First-principles data

r²SCAN predicts that the (001) facet of strontium tellurate in P2/c (10.6 Å film) has a calculated smallest direct gap of 2.740 eV.
r²SCAN predicts that Ni substituting for Zn in VZn3Ga3 in R-3m (1 in 12) has a density of states within about 0.4 eV of the Fermi energy of 0.258 states/eV per atom.
GGA-PBEsol gives the neutral O interstitial (Oᵢ) in titanium copper antimonide Ti₁₀CuSb₅ in C2 (32-atom cell) a density of states within about 0.4 eV of the Fermi energy of 0.869 states/eV per atom.
r²SCAN gives the (100) facet of copper indium iron selenide Cu₂InFeSe₄ in I4̄2m (11.3 Å film) a density of states within about 0.2 eV of the Fermi energy of 0.303 states/eV per atom, a spin polarisation in the vicinity of the Fermi level of 90.81 % and a highest spin moment of any atom of 3.575 μ_B.
HSE predicts that a Cd substitutional on Al (Cd_{Al}) (site 6 of 7) in ordered Ga₀.₁₂₅Al₀.₈₇₅P₀.₃₇₅As₀.₆₂₅ in Pm (1 in 14) has a calculated widest DOS gap near the Fermi level EF of 1.650 eV and a calculated highest occupied to lowest unoccupied eigenvalue gap of 0.000 eV.
SCAN0 gives Ba₄As₂Se in Fd3̄m a calculated band gap of 2.4 eV.
LDA gives the (010) facet of rubidium titanium fluoride Rb₂TiF₅ in Immm (12.6 Å film) a calculated band gap of 0.0 eV.
r²SCAN gives a Sn substitutional on Cr (Sn_{Cr}) in manganese zinc chromium sulfide MnZnCr₄S₈ in I4̄m2 (1 in 8) (remark: doubtful: the moment doesn't fit the electron count, so bands are partly filled on this k-mesh) a net μ_spin per cell of 10.11 μ_B and a highest spin moment of any atom of 4.257 μ_B.
HSE gives Ta3Nb2Te4 in Cm (remark: doubtful: the cell and its end members may not have kept one structure) an E_mix (ref. Nb₅Te₄ and Ta₅Te₄, both I4/m) of 15.53 meV per atom.
GGA-PBEsol predicts that the vanadium nickel ruthenium silicide V₂NiRu₇Si₆ in Fmm2 has a mean separation ⟨d⟩ between nickel and its 14 closest neighbors of 2.687 Å.
GGA-PBEsol predicts that the (001) surface of BaPdIn in C2/m (17.1 Å film) has a workfunction of 2.3 eV.
GGA-PBEsol predicts that Be₈Se₇O in P3m1 has an enthalpy of formation of -0.9 eV/atom.
GGA-PBEsol predicts that the (0001) facet of manganese in R3̄m (9.9 Å film) has a density of states within about 0.2 eV of the Fermi energy of 1.295 states/eV per atom.
SG4 predicts that ordered Mg₀.₂₅Hg₀.₇₅Se₀.₁₂₅S₀.₁₂₅Te₀.₇₅ in Pm has a volume of 32 Å^3/atom.
r²SCAN gives V2CS in R-3m (remark: without LO-TO splitting) a maximum zone-center phonon frequency (no LO-TO splitting) of 684 1/cm.
r²SCAN predicts that the (11-20) surface of InAl3N2As2 in P3m1 (3.6 Å film) (remark: doubtful: it includes the strain energy of another functional's geometry) has a surface energy σ of 0.4 J m⁻².
r²SCAN predicts that the Ti-Ni compound TiNi₃ in P6₃/mmc (remark: doubtful: it includes the strain energy of another functional's geometry) has a mixing energy relative to Ti and Ni in the P63/mmc structure of -492.0 meV per atom.
HSE predicts that a neutral Pd vacancy (V_{Pd}) (site 1 of 4) in Pd-Cu-Zn compound Pd₉Cu₂Zn in P4/mmm (48-atom cell, from the pure elements) (remark: doubtful: it includes the strain energy of another functional's geometry) has a ΔEf of 1.1 eV.
r²SCAN predicts that a neutral Ba antisite on the Ca site (Ba_{Ca}) in Ba-Sr-Ca compound Ba₉SrCa₂ in P4/mmm (24-atom cell) has a mean radial displacement of the defect's first coordination shell (positive outward) of 0.074 Å and a maximum host-atom displacement Δr_max of 0.079 Å.
r²SCAN gives a neutral Cs vacancy (V_{Cs}) in cesium gold cadmium selenide CsAuCdSe₂ in C2/m (30-atom cell) a mean radial displacement of the defect's first coordination shell (positive outward) of 0.036 Å and a maximum host-atom displacement Δr_max of 0.288 Å.
LDA gives Pt substituting for Al in AgAlO2 in P63/mmc (12.5% Pt) (remark: doubtful) a net μ_spin per cell of 0.000 μ_B and a highest spin moment of any atom of 0.000 μ_B.
r²SCAN predicts that a Zr substitutional on Ta (Zr_{Ta}) in tantalum vanadium carbide Ta₂V₂C₃ in P1̄ (1 in 10) has a substitution energy E_sub of -0.4 eV.
GGA-PBEsol predicts that Cs₃Rb₂CuBiSb in R3m has a volume of 41 Å^3/atom.
optB88-vdW gives the lanthanum titanium iridium germanide La₂TiIr₄Ge₃ in P4̄m2 (remark: doubtful: the average over energy may be far from the value at the Fermi level itself, and can even change the other way) a density of states within about 0.4 eV of the Fermi energy of 0.672 states/eV per atom.
HSE predicts that the (10-11) surface of RaAs2O6 in P-31m (10.4 Å film) has a calculated band gap of 4.8 eV.
r2SCAN+rVV10 gives a Ru substitutional on Ta (Ru_{Ta}) in tantalum disulfide in R3̄m (1 in 8) a density of states within about 0.4 eV of the Fermi energy of 0.349 states/eV per atom.
HSE predicts that a thin (101̄1)-oriented layer of sodium lithium lead antimonide Na₂Li₂PbSb₂ (about 8 Å thick (on the ordered crystal's own axes), with In for the outermost Li) has a calculated band gap of 0.8 eV.
HSE predicts that the (110) facet of Sc-Cu-Al compound Sc₅Cu₄Al in P4/mmm (9.1 Å film) has a density of states within about 0.2 eV of the Fermi energy of 0.645 states/eV per atom.
r²SCAN gives the Ag-Pt-Au-Al compound Ag₃PtAu₄Al₈ in P1 a volume of 17 Å^3/atom.
PET-OMat-S (machine-learned potential) predicts that a Na substitutional on Ge (Na_{Ge}) (site 1 of 3) in CaGe₂O₅ in P1̄ (1 in 8) has a substitution energy E_sub of 6.0 eV.
SevenNet-l3i5 (machine-learned potential) predicts that the magnesium zinc oxide Mg₂Zn₅O₇ in R3̄m has a C44 of 54.20 GPa and a Poisson's ratio (Hill) of 0.327.
HISS gives the (001) facet of titanium palladium nickel germanide TiPd₄Ni₃Ge₄ in P4̄2m (6.4 Å film) a calculated band gap of 0.0 eV.